At the r²SCAN level, Ni4Be3P [Im-3m] shows a formation energy per atom of -0.43 eV/atom. At the r²SCAN level, ReCo3P2 [Pmn21] shows a formation energy per atom of -0.34 eV/atom. At the r2SCAN+rVV10 level, triclinic W₄Si₈N₁₆Se₃ [P1̄, No. 2] shows a formation energy per atom of -1.04 eV/atom. At the r2SCAN+rVV10 level, monoclinic Au₂AsS₂ [C2/m, No. 12] shows a formation energy per atom of -0.11 eV/atom.